First-principles data

surface reaction HCHO_ads → HCO_ads + H_ads on CoSi2(110), Co/Si termination / RPBE//rev-vdW-DF2 / activation barrier from the adsorbed reactant: 0.96 eV / energy of the transition state relative to the gas-phase reactant: -0.37 eV
the reaction CH3N* → CH3* + N* on Si-terminated hexagonal MoSi2(10-11) / RPBE//rev-vdW-DF2 / activation barrier from the adsorbed reactant: 2.06 eV
the reaction CF* → C* + F* on Ir(111) / r²SCAN+rVV10//rev-vdW-DF2 (remark: the same calculation in rev-vdW-DF2 missed its lab check) / activation barrier from the adsorbed reactant: 1.59 eV
reaction AlH2(acac)* → AlH(acac)* + H* on Al/Ni-terminated NiAl(110), acac: acetylacetonate / r²SCAN+rVV10//rev-vdW-DF2 (remark: the same calculation in rev-vdW-DF2 missed its lab check) / activation barrier from the adsorbed reactant: 0.04 eV / energy of the transition state relative to the gas-phase reactant: -2.36 eV